Simulation summary

cubic diamond (C), substitutional nitrogen dopant, net charge +1 e by HSE06 hybrid DFT → distance from N to C (the 4 nearest C) 1.54 Å, stretching force constant between N and C (the 4 nearest C) 7.7 eV/Å²